| crystal | space group | case | functional | remark | result |
|---|---|---|---|---|---|
| Al6GaIn3As6Sb4 | No. 5 | +2% uniaxial strain parallel to [100] | r²SCAN | - | hole effective mass (harmonic mean over directions) 0.169 mₑ; elastic strain energy 2.194 meV per atom; uniaxial stress (+ tensile, − compressive) 1.319 GPa |
| Sn2Ta2La | No. 139 | - | PET-OMAD-S (machine-learned potential) | without LO-TO splitting | ω_max(Γ) 197 cm^-1 |
| Bi2KRbCs4 | No. 189 | - | PET-OMat-S (machine-learned potential) | - | ΔEf -0.36 eV atom⁻¹ |
| Ni3MnHf2 | No. 166 | - | r²SCAN | - | volumetric mass density 11.60 g/cm³; mean nearest-neighbour distance 2.588 Å; unit cell dimension a 4.939 Å; length of lattice vector c 11.96 Å; average of the 6 shortest interatomic distances from the Ni site 2.463 Å |
| HfTiNi2Si2 | Amm2 | - | SevenNet-l3i5 (machine-learned potential) | doubtful: it relaxed to a cell whose proportions differ from the given one's by over 8% | compression modulus 167 GPa |
| In5LiLa | No. 123 | - | r²SCAN | - | ΔEf -0.41 eV atom⁻¹ |
| SnHfCd2Cu4S8 | No. 38 | -0.8% uniaxial strain parallel to [100] | HSE06 | - | average volume per atom 21.4 Å³/atom |
| Heusler SnCo2Nb | - | - | r²SCAN | - | DOS near EF (about ±0.2 eV) 0.412 states/eV per atom; average vF 3.303 10⁵ m/s; spin polarization near the Fermi level 92.55 %; largest atomic spin magnetic moment 1.434 Bohr magnetons |
| Cu3SrGe4O12 | No. 204 | biaxially strained by +2% in the (001) plane, cell otherwise fixed | GGA-PBEsol | - | largest atomic spin magnetic moment 0.606 Bohr magnetons; elastic strain energy 11.10 meV per atom; avg. in-plane stress (+ = tension) 9.429 GPa |
| Al5PAs4 | No. 166 | +2.4% uniaxial strain parallel to [0001] | PET-MAD-S 1.6 (machine-learned potential) | - | average volume per atom 18.1 Å³/atom |
| Zn5Hg3S5Se3 | No. 156 | -1% (0001) biaxial strain | GGA-PBEsol | - | elastic strain energy 1.610 meV per atom; avg. in-plane stress (+ = tension) -1.082 GPa |
| CSe2 | Pa-3 | at 1.5 GPa | HSE06 | - | calculated direct gap Eg,dir 3.007 eV; hole effective mass (harmonic mean over directions) 0.862 mₑ |